Computed values

- Ga3IrY (Pm-3m): r2SCAN energy of formation -0.7 eV per atom
- Mo2PuNaO8 (I-4): r2SCAN+U energy of formation -2.5 eV per atom
- AuCu2GeSe4 (I-42m): r2SCAN energy of formation -0.2 eV per atom
- ScRu2Sn2 (Pmmn): r2SCAN energy of formation -0.4 eV per atom